Calculated properties

Compound  System  Theory  Remark  Result
a-InGaO (In:Ga = 1:5)  O atom (bonded to 3 Ga; 2.44 Å from the defect) at an O vacancy with one H 4.1 Å away (charge +1; as H on metal; the missing O was bonded to 3 Ga; the metals nearest to the vacant site are Ga at 2.2 Å, Ga at 2.6 Å, Ga at 2.9 Å, Ga at 3.1 Å and Ga at 3.1 Å)  HSE06 on r2SCAN geometries  such values missed their lab check; a learned potential made the glass  quadrupole coupling C_Q of ¹⁷O 6.61 MHz
a-GaZnO (Ga:Zn = 5:1)  O atom (bonded to 3 Ga; 3.76 Å from the defect) at interstitial H (charge +1; as a hydroxyl; nearest metals Ga at 2.5 Å, Ga at 2.6 Å, Ga at 3.1 Å, Ga at 3.4 Å and Ga at 3.5 Å)  LAK on r2SCAN geometries  such values missed their lab check; a learned potential made the glass  quadrupole coupling C_Q of ¹⁷O 5.28 MHz
amorphous phase of In-Ga-Zn-O with 1:4:1 cation stoichiometry  O atom (bonded to 3 Ga; 2.72 Å from the defect) at interstitial H (charge -1; as H on metal; nearest metals Ga at 1.6 Å, Ga at 1.8 Å, Zn at 2.8 Å, Ga at 3.1 Å and In at 3.2 Å)  HSE06 on r2SCAN geometries  such values missed their lab check; a learned potential made the glass; usually not the lowest form at this charge  quadrupole coupling C_Q of ¹⁷O 4.57 MHz
a-GaZnO (Ga:Zn = 1:5)  O atom (bonded to 4 Zn; 3.74 Å from the defect) (the lower in coupling of 2 such) at an O vacancy (charge 0; the missing O was bonded to 4 Zn; nearest metals Zn at 1.5 Å, Zn at 1.5 Å, Zn at 1.9 Å, Zn at 2.4 Å and Zn at 3.4 Å)  r²SCAN  such values missed their lab check; a learned potential made the glass  quadrupole coupling C_Q of ¹⁷O -2.52 MHz; field-gradient asymmetry η 0.26
a-InGaO (In:Ga = 2:1)  O atom (bonded to 2 In and 2 Ga; 2.91 Å from the defect) at an O vacancy holding two H (charge +2; as one H on metal and a hydroxyl; the missing O was bonded to 4 In; nearest metals In at 2.1 Å, In at 2.2 Å, In at 2.5 Å, In at 2.6 Å and Ga at 3.6 Å)  r²SCAN  such values missed their lab check; a learned potential made the glass  quadrupole coupling C_Q of ¹⁷O 3.18 MHz; field-gradient asymmetry η 0.58
a-GaZnO (Ga:Zn = 2:1)  O atom (bonded to 2 Ga and 1 Zn; 3.89 Å from the defect) at interstitial H (charge +1; as a hydroxyl; nearest metals Ga at 2.3 Å, Ga at 2.4 Å, Ga at 2.6 Å, Zn at 2.6 Å and Zn at 3.0 Å)  LAK on r2SCAN geometries  such values missed their lab check; a learned potential made the glass  quadrupole coupling C_Q of ¹⁷O 5.37 MHz
amorphous In-Ga-Zn oxide (In:Ga:Zn = 1:2:1)  O atom (neighbours Ga at 1.79 Å (which has 4 O), Zn at 1.94 Å (4 O), Ga at 2.00 Å (4 O); 2.64 Å from the defect) at interstitial H (charge -1; as H on metal; nearest metals Ga at 1.6 Å, Ga at 2.7 Å, Zn at 2.7 Å, Zn at 3.0 Å and Zn at 3.3 Å)  r²SCAN  such values missed their lab check; a learned potential made the glass; usually not the lowest form at this charge  quadrupole coupling C_Q of ¹⁷O 5.31 MHz; field-gradient asymmetry η 0.71
a-GaZnO (Ga:Zn = 1:1)  O atom (bonded to 2 Ga and 1 Zn; 3.46 Å from the defect) at interstitial H (charge +1; as a hydroxyl; nearest metals Zn at 2.2 Å, Zn at 2.5 Å, Ga at 2.7 Å, Zn at 2.7 Å and Ga at 2.8 Å)  r²SCAN  such values missed their lab check; a learned potential made the glass; includes a lasting rearrangement of the glass  quadrupole coupling C_Q of ¹⁷O 5.56 MHz; field-gradient asymmetry η 0.48